Simulation summary

Al2SiO5 (amorphous), reaction Si-O + H2O → Si-OH + H-O of one molecule with one Si-O bond, for one 1.61 Å Si–O bond chosen for a low-energy transition state, attacked Si bonded to 4 O, leaving O bonded to 1 Si and 1 Al with a bond angle of 122° by transition-state theory on r2SCAN+rVV10 (remark: not checked against measurements; a learned potential made the glass; other bonds change too; the search is unsure in glasses with a metal; includes the molecule's move from another atom, where it may react more easily; the attacked bond doesn't fully break; no tunnelling or back reaction) → log10 of the rate constant in s⁻¹ (once the molecule is beside the bond, 400 °C) 11.3, log10 of the rate constant in s⁻¹ (once the molecule is beside the bond, 900 °C) 12.1